Calculations on polar orthorhombic (Pca21) HfO2 with Gd on 12.5% of the cation sites and compensating vacancies on 3.12% of the O sites ((111) film at +2% biaxial strain, one quasi-random Hf28Gd4O62 cell, single domain, axis 1 the long one and 3 along the polarization as counted from fluorite) with r2SCAN+rVV10 (remark: not checked against measurements) yield an elastic stiffness constant C11 of 256 GPa, an elastic stiffness constant C22 of 361 GPa, an elastic stiffness constant C33 of 367 GPa, an elastic stiffness constant C23 of 116 GPa, an elastic stiffness constant C13 of 76 GPa and an elastic stiffness constant C12 of 105 GPa.

With harmonic transition-state theory on rev-vdW-DF2, we obtain for loss of one Cl atom from adsorbed MoO2Cl2 to the surface, forming MoO2Cl* and Cl*, on Si-terminated MoSi2(112) in the tetragonal phase (remark: this method missed its lab check on barriers; the surface itself rearranges) a log10 of the reverse reaction rate per site in s⁻¹ at unit coverages and 300 °C of 1.4.

With ωB97M-V//ωB97X-D3(BJ), we obtain for the reaction TeO2Br(g) → TeOBr(g) + O(g) (remark: not checked against measurements) a D_0 of 2.28 eV.

Calculations on gaseous LaCl3(OMe2) (name: trichloro(dimethyl ether)lanthanum) with ωB97X-D3(BJ) yield a La Hirshfeld charge of 0.76 e, a Hirshfeld charge on each Cl atom of -0.35 e and a Hirshfeld charge on the dimethyl ether ligand of 0.30 e.